Computed values

We ran r²SCAN on Sb on Ga's site in ZnInGaO4 [R3m] (ordered model, neutral) and found that its displacement of Sb from the lattice site is 0.17 Å.